DFT results

CaLaMg2Ni (P4/mmm)
functional: r2SCAN meta-GGA
per-atom electron population of the occupied La(5d) states: 3.1
centroid of the occupied La 5d PDOS (EF = 0): -1.72 eV
per-atom electron population of the occupied La(4f) states: 0.2
centroid of the occupied La 4f PDOS (EF = 0): -1.54 eV
per-atom electron population of the occupied Ni(3d) states: 9.0
centroid of the occupied Ni 3d PDOS (EF = 0): -2.26 eV

Ga2HfRu (P21/m)
functional: r2SCAN meta-GGA
per-atom electron population of the occupied Hf(5d) states: 2.9
centroid of the occupied Hf 5d PDOS (EF = 0): -2.81 eV
per-atom electron population of the occupied Ru(4d) states: 7.4
centroid of the occupied Ru 4d PDOS (EF = 0): -2.58 eV
per-atom electron population of the occupied Ga(4s) states: 1.0
centroid of the occupied Ga 4s PDOS (EF = 0): -7.43 eV

C12H16CaN12O16Rb2 (C2/m)
functional: r²SCAN+rVV10
per-atom electron population of the occupied N(2p) states: 4.0
occupied N 2p band center relative to the valence band maximum: -4.78 eV
per-atom electron population of the occupied H(1s) states: 0.4
occupied H 1s band center relative to the valence band maximum: -7.09 eV

Ba2Pd6GeTe (C2/m)
functional: r2SCAN meta-GGA
per-atom electron population of the occupied Ge(4p) states: 3.0
centroid of the occupied Ge 4p PDOS (EF = 0): -3.28 eV
per-atom electron population of the occupied Te(5s) states: 1.7
centroid of the occupied Te 5s PDOS (EF = 0): -12.58 eV
per-atom electron population of the occupied Te(5p) states: 4.5
centroid of the occupied Te 5p PDOS (EF = 0): -4.24 eV

Ba6Pt2Ag (R3)
functional: r2SCAN meta-GGA
per-atom electron population of the occupied Ba(5p) states: 6.0
centroid of the occupied Ba 5p PDOS (EF = 0): -14.32 eV
per-atom electron population of the occupied Pt(5d) states: 9.5
centroid of the occupied Pt 5d PDOS (EF = 0): -2.93 eV
per-atom electron population of the occupied Ag(4d) states: 9.9
centroid of the occupied Ag 4d PDOS (EF = 0): -5.06 eV

Ba2FeScAsO3 (P4/nmm)
functional: r2SCAN meta-GGA
per-atom electron population of the occupied As(4s) states: 1.7
occupied As 4s band center relative to the valence band maximum: -10.96 eV
per-atom electron population of the occupied As(4p) states: 4.4
occupied As 4p band center relative to the valence band maximum: -2.91 eV
per-atom electron population of the occupied O(2p) states: 5.1
occupied O 2p band center relative to the valence band maximum: -3.62 eV

In(NO3)3·5H2O (C2/c)
functional: r²SCAN+rVV10
per-atom electron population of the occupied In(5s) states: 0.5
occupied In 5s band center relative to the valence band maximum: -6.46 eV
per-atom electron population of the occupied In(5p) states: 0.8
occupied In 5p band center relative to the valence band maximum: -4.81 eV
per-atom electron population of the occupied N(2p) states: 1.8
occupied N 2p band center relative to the valence band maximum: -7.52 eV

Nb3S3Ta6Te2 (P21/m)
functional: r2SCAN meta-GGA
per-atom electron population of the occupied Ta(5d) states: 4.0
centroid of the occupied Ta 5d PDOS (EF = 0): -2.40 eV
per-atom electron population of the occupied Nb(4d) states: 4.4
centroid of the occupied Nb 4d PDOS (EF = 0): -3.01 eV
per-atom electron population of the occupied Te(5s) states: 1.8
centroid of the occupied Te 5s PDOS (EF = 0): -12.22 eV

As4AuCu3La2 (P-4m2)
functional: r2SCAN meta-GGA
per-atom electron population of the occupied La(5d) states: 2.1
per-atom electron population of the occupied La(4f) states: 0.2
centroid of the occupied La 4f PDOS (EF = 0): -2.00 eV
per-atom electron population of the occupied Cu(3d) states: 9.7
centroid of the occupied Cu 3d PDOS (EF = 0): -3.67 eV
per-atom electron population of the occupied Au(5d) states: 9.5

Ga2NbV (P4/mmm)
functional: r2SCAN meta-GGA
per-atom electron population of the occupied Ga(4p) states: 2.3
centroid of the occupied Ga 4p PDOS (EF = 0): -3.95 eV

CoPt5Bi (P4/mmm)
functional: r2SCAN meta-GGA
per-atom electron population of the occupied Bi(6p) states: 3.1
centroid of the occupied Bi 6p PDOS (EF = 0): -4.07 eV

K4S8ThY3 (R-3m)
functional: r²SCAN+rVV10
per-atom electron population of the occupied S(3p) states: 4.9
centroid of the occupied S 3p PDOS (EF = 0): -4.40 eV

O8PaU2 (Pmma)
functional: r2SCAN meta-GGA
per-atom electron population of the occupied U(5f) states: 2.5
occupied U 5f band center relative to the valence band maximum: -2.92 eV
per-atom electron population of the occupied O(2p) states: 4.5
occupied O 2p band center relative to the valence band maximum: -3.70 eV

Ca2Pd5In (I4/mmm)
functional: r2SCAN meta-GGA
per-atom electron population of the occupied Pd(4d) states: 9.5
centroid of the occupied Pd 4d PDOS (EF = 0): -2.64 eV
per-atom electron population of the occupied In(5s) states: 1.2
centroid of the occupied In 5s PDOS (EF = 0): -6.18 eV
per-atom electron population of the occupied In(5p) states: 2.5
centroid of the occupied In 5p PDOS (EF = 0): -2.61 eV

AuNNb3 (Cmcm)
functional: r2SCAN meta-GGA
per-atom electron population of the occupied Nb(4d) states: 4.0
centroid of the occupied Nb 4d PDOS (EF = 0): -2.58 eV
per-atom electron population of the occupied Au(5d) states: 9.4
centroid of the occupied Au 5d PDOS (EF = 0): -5.39 eV
per-atom electron population of the occupied N(2p) states: 4.0
centroid of the occupied N 2p PDOS (EF = 0): -6.19 eV

C3H5N5O3Zn (Cc)
functional: r²SCAN+rVV10
per-atom electron population of the occupied N(2p) states: 4.0
occupied N 2p band center relative to the valence band maximum: -4.75 eV
per-atom electron population of the occupied H(1s) states: 0.4
occupied H 1s band center relative to the valence band maximum: -6.91 eV

AgCaScTe3 (C2/m)
functional: r²SCAN+rVV10
per-atom electron population of the occupied Te(5p) states: 4.9
occupied Te 5p band center relative to the valence band maximum: -2.78 eV

As2Fe2K2O9 (Pnma)
functional: r²SCAN+U
per-atom electron population of the occupied K(3p) states: 6.0
occupied K 3p band center relative to the valence band maximum: -11.82 eV
per-atom electron population of the occupied Fe(3d) states: 5.6
occupied Fe 3d band center relative to the valence band maximum: -6.06 eV
per-atom electron population of the occupied As(4s) states: 0.5
occupied As 4s band center relative to the valence band maximum: -9.06 eV

InNi4Sb3Sr2 (P-4m2)
functional: r2SCAN meta-GGA
per-atom electron population of the occupied Ni(3d) states: 9.0
centroid of the occupied Ni 3d PDOS (EF = 0): -1.69 eV
per-atom electron population of the occupied In(5s) states: 1.4
centroid of the occupied In 5s PDOS (EF = 0): -5.80 eV
per-atom electron population of the occupied In(5p) states: 2.4
per-atom electron population of the occupied Sb(5s) states: 1.6

HgI4InRb (C2/m)
functional: r²SCAN+rVV10
per-atom electron population of the occupied In(5p) states: 1.7
per-atom electron population of the occupied I(5p) states: 5.3
occupied I 5p band center relative to the valence band maximum: -2.05 eV

Fe4SnP12 (Im-3)
functional: r2SCAN meta-GGA
per-atom electron population of the occupied Fe(3d) states: 7.0
centroid of the occupied Fe 3d PDOS (EF = 0): -1.79 eV
per-atom electron population of the occupied Sn(5s) states: 1.8
centroid of the occupied Sn 5s PDOS (EF = 0): -6.09 eV
per-atom electron population of the occupied Sn(5p) states: 1.8
per-atom electron population of the occupied P(3p) states: 3.4

C3H3F3NNaO3S (Pnma)
functional: r²SCAN+rVV10
per-atom electron population of the occupied C(2p) states: 2.3
occupied C 2p band center relative to the valence band maximum: -4.68 eV
per-atom electron population of the occupied O(2p) states: 4.9
occupied O 2p band center relative to the valence band maximum: -2.51 eV
per-atom electron population of the occupied N(2p) states: 3.6
occupied N 2p band center relative to the valence band maximum: -2.20 eV

Ba3Sb2O6 (P-1)
functional: r2SCAN meta-GGA
per-atom electron population of the occupied O(2p) states: 5.2
occupied O 2p band center relative to the valence band maximum: -2.29 eV

Ba2O15P5Rb (Pc)
functional: r2SCAN meta-GGA
per-atom electron population of the occupied O(2p) states: 5.1
occupied O 2p band center relative to the valence band maximum: -2.63 eV

K3In3RuO8 (R-3m)
functional: r2SCAN meta-GGA
per-atom electron population of the occupied K(3p) states: 5.9
occupied K 3p band center relative to the valence band maximum: -13.82 eV
per-atom electron population of the occupied In(5s) states: 0.6
occupied In 5s band center relative to the valence band maximum: -6.04 eV
per-atom electron population of the occupied In(5p) states: 0.7
occupied In 5p band center relative to the valence band maximum: -4.50 eV

C6H4BrNO3 (P21/c)
functional: r²SCAN+rVV10
per-atom electron population of the occupied N(2p) states: 1.9
occupied N 2p band center relative to the valence band maximum: -8.03 eV
per-atom electron population of the occupied Br(4p) states: 4.9
occupied Br 4p band center relative to the valence band maximum: -3.19 eV

orthorhombic O12P2WZr2
functional: r2SCAN meta-GGA
per-atom electron population of the occupied O(2p) states: 4.9
occupied O 2p band center relative to the valence band maximum: -2.50 eV

Au12GeZn6 (R-3)
functional: r2SCAN meta-GGA
per-atom electron population of the occupied Au(5d) states: 9.8
centroid of the occupied Au 5d PDOS (EF = 0): -4.81 eV
per-atom electron population of the occupied Zn(3d) states: 10
centroid of the occupied Zn 3d PDOS (EF = 0): -7.80 eV
per-atom electron population of the occupied Ge(4s) states: 1.9
centroid of the occupied Ge 4s PDOS (EF = 0): -7.96 eV

C4H15N5O5S (P-1)
functional: r²SCAN+rVV10
per-atom electron population of the occupied N(2p) states: 3.8
occupied N 2p band center relative to the valence band maximum: -5.01 eV
per-atom electron population of the occupied S(3p) states: 1.2
occupied S 3p band center relative to the valence band maximum: -5.65 eV

W6Mo3Cr (P21/m)
functional: r2SCAN meta-GGA
per-atom electron population of the occupied W(5d) states: 4.9
centroid of the occupied W 5d PDOS (EF = 0): -3.12 eV
per-atom electron population of the occupied Mo(4d) states: 5.2
centroid of the occupied Mo 4d PDOS (EF = 0): -3.08 eV
per-atom electron population of the occupied Cr(3d) states: 5.2
centroid of the occupied Cr 3d PDOS (EF = 0): -2.21 eV

AsGaOSr (P63mc)
functional: r2SCAN meta-GGA
per-atom electron population of the occupied Ga(4s) states: 0.9
occupied Ga 4s band center relative to the valence band maximum: -6.60 eV
per-atom electron population of the occupied Ga(4p) states: 1.6
occupied Ga 4p band center relative to the valence band maximum: -4.38 eV
per-atom electron population of the occupied As(4s) states: 1.5
occupied As 4s band center relative to the valence band maximum: -10.24 eV

CsPdPuCl6 (P312)
functional: r²SCAN+U
per-atom electron population of the occupied Cs(5p) states: 6.0
occupied Cs 5p band center relative to the valence band maximum: -7.48 eV
per-atom electron population of the occupied Pd(4d) states: 8.6
occupied Pd 4d band center relative to the valence band maximum: -2.57 eV
per-atom electron population of the occupied Pu(6d) states: 1.8
per-atom electron population of the occupied Pu(5f) states: 5.2